Simulation summary

At the optB88-vdW//rev-vdW-DF2 level, the reaction Rh(cod)(Cp)* + O* → Rh(Cp)* + cyclo[CH(O)CH2CH2CHCHCH2CH2CH]* on Rh(111) precovered with 5.1 O per nm² (1.57 nm² cell, cod: 1,5-cyclooctadiene) (remark: the same calculation in rev-vdW-DF2 missed its lab check on clean surfaces' barriers; the barrier may be too high, as the path starts above the reactants' lowest state; the clean surface's value is doubtful; only an estimate, as no saddle converged; the clean surface's cell may differ in width) shows an energy of the transition state less that on the clean surface, both relative to the gas of 2.31 eV.
At the r²SCAN+rVV10//rev-vdW-DF2 level, the decomposition of *CH$_3$OH to *CH$_3$ and *OH on CH$_2$CHCHCH$_2$-modified Ru(0001) (CH$_2$CHCHCH$_2$ coverage 2.0 nm⁻²) (1.02 nm² cell) (remark: the same calculation in rev-vdW-DF2 missed its lab check on clean surfaces' barriers; a structure isn't fully relaxed; a lower path, on which other bonds change too, may exist; it binds differently on the clean surface) shows an energy of the transition state less that on the clean surface, both relative to the gas of -0.40 eV.
According to rev-vdW-DF2, the reaction Ir(EtCp)(CO)2* + O* → Ir(cyclo[C(CHCH3)CHCHCHCH])(CO)2* + OH* on Ir(111) precovered with 7.4 O per nm² (1.61 nm² cell) (remark: this method missed its lab check on clean surfaces' barriers; the clean surface's cell may differ in width) has an energy of the transition state less that on the clean surface, both relative to the gas of 2.34 eV.
At the rev-vdW-DF2 level, SiH$_3$CH$_3$_ad → CH$_3$_ad + SiH$_3$_ad on Nb-precovered NbSi$_2$(10$\bar{1}$2) (Si-term., 16.9 Nb_ad/nm²) (1.53 nm² cell) (remark: this method missed its lab check on clean surfaces' barriers; the surface itself rearranges; the layer rearranges into a lower form than its reference; the layer is metastable; the clean surface was searched harder than the layer; only an estimate, as no saddle converged) shows an energy of the transition state less that on the clean surface, both relative to the gas of -2.18 eV.
According to optB88-vdW//rev-vdW-DF2, the reaction CH3OH* + Br* → CH3O* + HBr* on Mo(321) precovered with 6.3 Br per nm² (1.11 nm² cell) (remark: the same calculation in rev-vdW-DF2 missed its lab check on clean surfaces' barriers; it binds differently on the clean surface) has an energy of the transition state less that on the clean surface, both relative to the gas of 0.80 eV.
According to rev-vdW-DF2, cleavage of AlCl2F* into AlCl2* and F* on IrAl(110) with Al/Ir termination and 11.7 preadsorbed F per nm² (slab area 1.02 × 10⁻¹⁴ cm² per cell) (remark: this method missed its lab check on clean surfaces' barriers; the layer has a lower arrangement that the search missed; the surface itself rearranges; the layer rearranges into a higher form than its reference, and a lower one may exist; may include a further rebuilding of the surface; only an estimate, as no saddle converged; the clean surface's value is doubtful) has an energy of the transition state less that on the clean surface, both relative to the gas of 0.95 eV.
According to optB88-vdW//rev-vdW-DF2, the reaction Ti(N(CH3)2)3(Cp)* → Ti(N(CH3)2)3* + (Cp)* on Si-terminated C54-TiSi2(111) precovered with 13.2 H per nm² (1.82 nm² cell) (remark: the same calculation in rev-vdW-DF2 missed its lab check on clean surfaces' barriers; the surface itself rearranges; counts from the reactant's rearranged layer; the top may be too high, as its layer is in a higher form than the reactant's; the search may have missed a lower arrangement of the layer; may include a further rebuilding of the surface; it binds differently on the clean surface) has an energy of the transition state less that on the clean surface, both relative to the gas of 1.01 eV.
According to rev-vdW-DF2, the reaction SiH$_2$Cl$_2$* → SiH$_2$Cl* + Cl* on Si-terminated NiSi$_2$(111) precovered with 1.7 PF$_3$ per nm² (1.15 nm² cell) (remark: this method missed its lab check on clean surfaces' barriers; only an estimate, as no saddle converged) has an energy of the transition state less that on the clean surface, both relative to the gas of -0.12 eV.
At the rev-vdW-DF2 level, the reaction Ni(CH2CHCH2)(Cp)* → Ni(CH2CHCH)(Cp)* + H* on Ni/Si-terminated NiSi(111) precovered with 7.8 Ni per nm² (1.16 nm² cell) (remark: this method missed its lab check on clean surfaces' barriers; the barrier may be far too high, as the path may not begin at the reactant's lowest pose; the clean surface was searched harder than the layer; it binds differently on the clean surface) shows an energy of the transition state less that on the clean surface, both relative to the gas of -2.05 eV.
According to rev-vdW-DF2, the reaction AlH3(N(CH3)3)* → AlH2(N(CH3)3)* + H* on Al/Ni-terminated NiAl(110) precovered with 0.6 iPr-amd per nm² (1.64 nm² cell, iPr-amd: N,N'-diisopropylacetamidinate) (remark: this method missed its lab check on clean surfaces' barriers; the clean surface's cell may differ in width) has an energy of the transition state less that on the clean surface, both relative to the gas of 0.03 eV.
At the optB88-vdW//rev-vdW-DF2 level, the reaction Mo((CH3)3CN)2(N(CH3)2)2* → Mo((CH3)3CN)2(CH3NCH2)(N(CH3)2)* + H* on Si-terminated tetragonal MoSi2(112) precovered with 3.6 I per nm² (1.65 nm² cell) (remark: the same calculation in rev-vdW-DF2 missed its lab check on clean surfaces' barriers; it binds differently on the clean surface) shows an energy of the transition state less that on the clean surface, both relative to the gas of 0.75 eV.
At the r²SCAN+rVV10//rev-vdW-DF2 level, the reaction W(CH3)6* + H* → W(CH3)5* + CH4* on Si-terminated tetragonal WSi2(112) precovered with 7.2 H per nm² (1.24 nm² cell) (remark: the same calculation in rev-vdW-DF2 missed its lab check on clean surfaces' barriers) shows an energy of the transition state less that on the clean surface, both relative to the gas of -0.40 eV.